* Cu(111) (clean surface), surface Cu atom (bonded to 9 Cu, and to I of the adsorbate; level with the adsorbate-free surface's top heavy atom; one of 3 alike) beside reacted HI (split into I (on Cu) and H (on Cu)), adsorbed at a surface density of 1.14 × 10¹⁴ per cm²: RPBE ΔSCF on r²SCAN+rVV10 geometries (remark: its lab check passed, but had no case like this; other products may be lower) core-level Cu 2p3/2 binding energy (from the Fermi level, calibrated to one measured line) 932.70 eV, core-level Cu 2p3/2 binding-energy shift (relative to the substrate's own line) -0.11 eV